Computed values

compound  case  method  remark  result
homogeneous gas reaction in which PtH(CH3)(CO)2 and AlH3 swap ligands to yield PtH2(CO)2 and AlH2(CH3)  -  PBE0-D3(BJ) on a saddle from the learned potential OrbMol-v2  not checked against measurements; DFT didn't confirm this saddle  Eel(TS) − ΣE_el(isolated reactants) for the singlet path -59.3 kJ/mol
homogeneous gas reaction in which MoO2(C2H5)Cl and Zn(C2H5)2 swap ligands to yield MoO2(C2H5)2 and Zn(C2H5)Cl  -  r2SCAN-D4 on a saddle from the learned potential OrbMol-v2  not checked against measurements; DFT didn't confirm this saddle  Eel(TS) − ΣE_el(isolated reactants) for the singlet path -21.5 kJ/mol
the gas-phase protolysis Pt(OH)Cl(CO)2 + H2O → Pt(OH)2(CO)2 + HCl  -  PBE0-D3(BJ) on a saddle from the learned potential OrbMol-v2  not checked against measurements; DFT didn't confirm this saddle  zero-point-exclusive TS energy relative to the reactants at infinite separation (S = 0 path, elementary step 1 of 2) 59.3 kJ/mol; zero-point-exclusive TS energy relative to the reactants at infinite separation (S = 0 path, elementary step 2 of 2) 51.6 kJ/mol
protolytic elimination of HCl from RuCl3I + HI to form RuCl2I2 in the gas phase  -  ωB97M-V on a saddle from the learned potential OrbMol-v2  not checked against measurements; DFT didn't confirm this saddle; a ground state's spin is unsure  Eel(TS) − ΣE_el(isolated reactants) for the singlet path 44.7 kJ/mol
protolytic elimination of H2 from RhH(CO)4 + HBr to form RhBr(CO)4 in the gas phase  -  PW6B95-D3(BJ) on a saddle from the learned potential OrbMol-v2  not checked against measurements; DFT didn't confirm this saddle  Eel(TS) − ΣE_el(isolated reactants) for the singlet path 117.0 kJ/mol
the gas-phase protolysis IrF6 + CH3SH → Ir(CH3S)F5 + HF  -  ωB97M-V on a saddle from the learned potential OrbMol-v2  not checked against measurements; DFT didn't confirm this saddle; strong spin-orbit coupling is left out  transition-state electronic energy relative to the separated reactants (quartet path, step 1 of 2) -75.2 kJ/mol
gas-phase oxidative addition of GeH4 to PtCl2(CO) to form PtH(GeH3)Cl2(CO)  -  r2SCAN-D4 on a saddle from the learned potential OrbMol-v2  not checked against measurements; DFT didn't confirm this saddle  zero-point-exclusive TS energy relative to the reactants at infinite separation (S = 0 path, elementary step 2 of 2) -86.1 kJ/mol
the gas-phase protolysis W(NH2)Br4 + NH3 → W(NH2)2Br3 + HBr  -  ωB97M-V on a saddle from the learned potential OrbMol-v2  not checked against measurements; DFT didn't confirm this saddle; strong spin-orbit coupling is left out  TS electronic energy relative to isolated reactants (doublet surface) 28.1 kJ/mol
the gas-phase abstraction Rh(Me-amd)(CO)2 + F → Rh(CH3NC(CH2)NCH3)(CO)2 + HF  Me-amd: N,N'-dimethylacetamidinate  PW6B95-D3(BJ) on a saddle from the learned potential OrbMol-v2  not checked against measurements; DFT didn't confirm this saddle  TS electronic energy relative to isolated reactants (doublet surface) -117.8 kJ/mol
vapor-phase oxidative insertion of the acetylacetonate complex Cu(acac) into HCl yielding CuH(acac)Cl  acac: acetylacetonate  PBE0-D3(BJ) on a saddle from the learned potential OrbMol-v2  not checked against measurements; DFT didn't confirm this saddle  E(TS) − E(separated reactants), triplet path 157.0 kJ/mol